First-principles data

Formula; Space group; Theory; K0 [GPa]
Co4Ga3Ge; P4/mmm; PET-OMat-S (machine-learned potential); 162
Ru2La2GeSi; P4mm; GGA-PBEsol; 80